Computed values

r²SCAN gives a V(O)-In(Zn) pair in zinc monoxide (defect charge of +1) (remark: the vacancy's electrons may be shared out unevenly) a mean Bader charge per atom for 3 Zn atoms lying 2.4 Å from the defect center of 1.10 e, a mean Bader charge per atom for 3 O atoms lying 2.6 Å from the defect center of -1.27 e, a Bader charge of one O atom 3.0 Å from the defect center of -1.27 e, a Bader charge of one Zn atom 3.2 Å from the defect center of 1.27 e, a mean Bader charge per atom for 3 O atoms lying 3.3 Å from the defect center of -1.27 e and a mean Bader charge per atom for 2 O atoms lying 3.7 Å from the defect center of -1.27 e.
r2SCAN on r2SCAN+rVV10 geometries predicts that a surface Zn atom (bonded to 3 O, and to Cl of the adsorbate; 1.6 Å below the adsorbate-free surface's top heavy atom) beside intact adsorbed ZnCl2 on clean a-InGaZnO4 slab (adsorption density 0.86 nm⁻²) (remark: one small patch, and a learned potential made the glass) has a ground-state QTAIM charge of Zn of 1.25 e and a Bader charge on core-ionised Zn, counting the hole's positive charge of 1.83 e.